formula  method  distance to the nearest Ga atom (at the easiest hop's saddle) [Å]  height above the clean surface's outermost atom (at the easiest hop's saddle) [Å]  Bader charge (at the easiest hop's saddle) [e]  magnitude of its Hirshfeld spin moment (at the easiest hop's saddle) [μB]
single chlorine adatom on a bare GaAs(110) surface  r²SCAN+rVV10  2.75  0.88  -0.63  0.13